Q: What does r2SCAN+rVV10 give for rhombohedral NpS8Tl3U3 (space group No. 166)?
A: The ΔEf is -1.5 eV per atom.

Task: estimate the r2SCAN+rVV10 result for monoclinic C11H19NO8 (space group No. 4).
Answer: ΔEf -0.5 eV per atom

Task: estimate the r2SCAN+U result for monoclinic BaF6LiV (space group No. 5).
Answer: ΔEf -3.5 eV per atom

Task: estimate the r2SCAN+rVV10 result for Tl2HgIn2Cl6 (space group P-1).
Answer: ΔEf -1.1 eV per atom

Q: What does r²SCAN give for tetragonal CrGeRh2 (space group No. 123)?
A: The ΔEf is -0.4 eV per atom.

Q: What does r2SCAN+rVV10 give for BaPdAs (space group P213)?
A: The ΔEf is -1.1 eV per atom.

Q: What does r²SCAN give for tetragonal ordered Na0.5Li0.5FeP (space group No. 99)?
A: The ΔEf is -0.5 eV per atom.

Q: What does r²SCAN give for orthorhombic ordered W0.5Mo0.5C (space group No. 44)?
A: The ΔEf is -0.2 eV per atom.

Q: What does r²SCAN give for monoclinic AgCa2Pt2 (space group No. 15)?
A: The ΔEf is -0.8 eV per atom.

Q: What does r²SCAN give for monoclinic CoNaSe3V (space group No. 11)?
A: The ΔEf is -0.8 eV per atom.

Task: estimate the r²SCAN result for tetragonal Ag3CoLa4 (space group No. 123).
Answer: ΔEf -0.2 eV per atom

Q: What does r2SCAN+rVV10 give for monoclinic BrClOTl4 (space group No. 11)?
A: The ΔEf is -0.9 eV per atom.

Task: estimate the r²SCAN result for Fe3B (space group Cmcm).
Answer: ΔEf -0.2 eV per atom

Q: What does r²SCAN give for trigonal Ir8Mg3Sc (space group No. 156)?
A: The ΔEf is -0.5 eV per atom.

Task: estimate the r²SCAN result for orthorhombic Ca3P4Rh4 (space group No. 71).
Answer: ΔEf -1.1 eV per atom

Task: estimate the r²SCAN result for triclinic RuSe4W2 (space group No. 2).
Answer: ΔEf -0.5 eV per atom

Q: What does r²SCAN give for Zr3TiZn2 (space group Cmmm)?
A: The ΔEf is -0.2 eV per atom.

Q: What does r2SCAN+U give for rhombohedral Cd3F12PuTl2 (space group No. 166)?
A: The ΔEf is -2.7 eV per atom.

Q: What does r²SCAN give for orthorhombic CeRhSi (space group No. 62)?
A: The ΔEf is -1.0 eV per atom.

Q: What does r2SCAN+rVV10 give for rhombohedral K3Sc3Se8U (space group No. 166)?
A: The ΔEf is -1.8 eV per atom.

Task: estimate the r²SCAN result for monoclinic LaRuZn (space group No. 14).
Answer: ΔEf -0.3 eV per atom

Q: What does r²SCAN give for orthorhombic B5F3O7Sr (space group No. 36)?
A: The ΔEf is -3.0 eV per atom.

Task: estimate the r2SCAN+rVV10 result for triclinic Br6CuRb (space group No. 2).
Answer: ΔEf -0.6 eV per atom

Task: estimate the r2SCAN+rVV10 result for orthorhombic Au2Bi4Pt (space group No. 65).
Answer: ΔEf 0.0 eV per atom

Q: What does r²SCAN give for tetragonal CaK2O7Ta2 (space group No. 139)?
A: The ΔEf is -3.0 eV per atom.

Q: What does r²SCAN give for cubic InRh5S8 (space group No. 216)?
A: The ΔEf is -0.6 eV per atom.

Q: What does r²SCAN give for Pt4Ag7 (space group Cm)?
A: The ΔEf is 0.0 eV per atom.

Task: estimate the r²SCAN result for Ba4GeSb (space group Pnma).
Answer: ΔEf -0.8 eV per atom

Q: What does r²SCAN give for orthorhombic Nb2Ni3Se8 (space group No. 55)?
A: The ΔEf is -0.7 eV per atom.

Q: What does r²SCAN give for tetragonal CrTc5Ti4 (space group No. 123)?
A: The ΔEf is -0.4 eV per atom.

Q: What does r²SCAN give for trigonal Ca2F9HgK3 (space group No. 164)?
A: The ΔEf is -3.2 eV per atom.

Task: estimate the r²SCAN result for rhombohedral Ag2CaZn9 (space group No. 166).
Answer: ΔEf -0.2 eV per atom